DFT results

ordered In0.5Ga0.5S in R3m, at the lattice parameters of InGaSe2 / PBE+D3(BJ) (remark: without LO-TO splitting) / ω_max(Γ) 289 1/cm
Cu4 Ge1 In1 in P-6m2 / PET-MAD-S 1.6 (machine-learned potential) (remark: without LO-TO splitting) / ω_max(Γ) 233 1/cm
ordered BaIn0.5Ga0.5O2F in I4/mmm / CHGNet 0.3.0 (machine-learned potential) (remark: without LO-TO splitting) / ω_max(Γ) 701 1/cm
GaS, sheet, on the lattice of GaSe / PBE+D3 (remark: without LO-TO splitting) / ω_max(Γ) 329 1/cm
ordered HgS0.5Se0.5 in P3m1, -3% (0001) biaxial strain, out-of-plane dimension fixed / DFT (PBE) (remark: without LO-TO splitting) / ω_max(Γ) 250 1/cm
BiAlPAs in P3m1 / SevenNet-0 (machine-learned potential) (remark: without LO-TO splitting) / ω_max(Γ) 387 1/cm
AuGaSTe in R3m / PET-OMAD-S (machine-learned potential) (remark: without LO-TO splitting) / ω_max(Γ) 361 1/cm
AgCd2GaO4 in P2/m / MACE-MPA-0 (machine-learned potential) (remark: without LO-TO splitting) / ω_max(Γ) 472 1/cm